First-principles data

r2SCAN predicts that cubic Au3NbSe4 (P-43m, no. 215) has an average volume per atom of 28 Å³ per atom.
PBE predicts that GaAlP2 (P3m1) has an average volume per atom of 21 Å³ per atom.